* Y₄Zr₃O₁₂ (space group P-1): r²SCAN ρ_calc 5.41 g/cm³, formation energy ΔE_cp relative to the most competing phases -13 meV/atom, atomisation energy per atom 7.40 eV/atom
* SiSe2 (space group P42/nmc): r2SCAN+rVV10 ρ_calc 4.21 g/cm³, formation energy ΔE_cp relative to the most competing phases 55 meV/atom, atomisation energy per atom 3.86 eV/atom [expt.: SiSe2 (Ibam): density = 3.65 g/cm³; SiSe2 (phase not stated): cohesive energy = 3.61 eV per atom (heats of formation)]
* PaZr (space group P4/mmm): r²SCAN ρ_calc 11.07 g/cm³, formation energy ΔE_cp relative to the most competing phases 135 meV/atom, atomisation energy per atom 5.90 eV/atom, N(E_F) 1.68 per eV per atom
* NiRu₂Al₃ (space group Cmmm): r²SCAN ρ_calc 7.41 g/cm³, formation energy ΔE_cp relative to the most competing phases -17 meV/atom, atomisation energy per atom 5.45 eV/atom, N(E_F) 0.22 per eV per atom
* TbMoO₄Cl (space group C2/m): r2SCAN+rVV10 ρ_calc 4.90 g/cm³, formation energy ΔE_cp relative to the most competing phases -43 meV/atom
* Sr2CaO3 (space group Fddd): r²SCAN ρ_calc 4.55 g/cm³, formation energy ΔE_cp relative to the most competing phases 26 meV/atom, atomisation energy per atom 5.39 eV/atom
* Fe₈Co₂Si (space group C2/m): r²SCAN ρ_calc 7.79 g/cm³, formation energy ΔE_cp relative to the most competing phases 34 meV/atom, atomisation energy per atom 4.82 eV/atom, N(E_F) 0.42 per eV per atom
* Li2Sr3Bi3 (space group Cmcm): r2SCAN+rVV10 ρ_calc 6.06 g/cm³, formation energy ΔE_cp relative to the most competing phases 96 meV/atom, atomisation energy per atom 3.01 eV/atom, N(E_F) 0.28 per eV per atom
* TaBe2 (space group Fd-3m): r²SCAN ρ_calc 9.59 g/cm³, atomisation energy per atom 5.40 eV/atom, N(E_F) 0.412 per eV per atom [expt.: density = 8.95 g/cm³ (given as specific gravity)]
* LiAlSnSe4 (space group I-4): r2SCAN+rVV10 ρ_calc 4.26 g/cm³, formation energy ΔE_cp relative to the most competing phases 29 meV/atom, atomisation energy per atom 3.68 eV/atom
* cubic barium stannate: r²SCAN ρ_calc 7.16 g/cm³, formation energy ΔE_cp relative to the most competing phases -36 meV/atom, atomisation energy per atom 5.23 eV/atom [expt.: density = 7.23 g/cm³ (calculated from lattice parameter)]
* La₆CoHg₂ (space group Amm2): r²SCAN ρ_calc 7.98 g/cm³, formation energy ΔE_cp relative to the most competing phases 40 meV/atom, atomisation energy per atom 3.53 eV/atom, N(E_F) 0.74 per eV per atom
* Pd₃Bi₂Te₂ (space group C2/m): r2SCAN+rVV10 ρ_calc 10.01 g/cm³, formation energy ΔE_cp relative to the most competing phases 38 meV/atom, atomisation energy per atom 3.67 eV/atom, N(E_F) 0.27 per eV per atom
* Ba₃Cd₅ (space group P6₃/mmc): r²SCAN ρ_calc 6.03 g/cm³, formation energy ΔE_cp relative to the most competing phases 40 meV/atom, atomisation energy per atom 1.76 eV/atom, N(E_F) 0.85 per eV per atom
* Fe₂Sc₄O₉ (space group P-3c1): r2SCAN+U ρ_calc 4.31 g/cm³
* Ta₄BTe₈ (space group Pbam): r2SCAN+rVV10 ρ_calc 8.53 g/cm³, formation energy ΔE_cp relative to the most competing phases -23 meV/atom, atomisation energy per atom 5.07 eV/atom, N(E_F) 0.25 per eV per atom